Calculated properties

Compound, System, Method, Remark, Result
Si dangling bond (backed by three Si) with B in place of the Si near the interface of nitrided SiO2 on Si(001), "d_int = 1.4 Å (in Si, from interface #1)", HISS, one site in one model; the same calculation in HSE06 missed its lab check, transition level above valence band of Si (0/-1) 1.22 eV
silicon vacancy close to the Si(001)/Si4O5N2 interface, "depth 3.4 Å in Si (interface 1), site coordinated by 4 Si", HISS, one site in one model; a nearby site is lower; a lower state of another sort isn't counted; a broken-symmetry spin state; the same calculation in HSE06 missed its lab check, transition level above valence band of Si (+1/0) 0.19 eV; transition level above valence band of Si (0/-1) 1.08 eV
a Si vacancy near the interface of HfSiO4 on Si(001), "1.8 Å into the Si from interface 1, the upper (001) face of Si against HfSiO4, at a site bonded to 4 Si", r²SCAN, one site in one model; a metastable level in HSE06; a nearby site is lower; a lower state of another sort isn't counted; the defect moves or rebonds away from this site; its rebonding leaves an atom further out short of a bond; not converged with the cell's size; the same calculation in HSE06 missed its lab check, transition level above valence band of Si (-1/-2) 0.61 eV
N on Si's site near the interface of HfO2 on Si(001), "8.2 Å into the Si from interface 2, the lower (001) face of Si against HfO2", HISS, one site in one model; the same calculation in HSE06 missed its lab check, transition level above valence band of Si (+1/0) 0.45 eV; transition level above valence band of Si (0/-1) 1.31 eV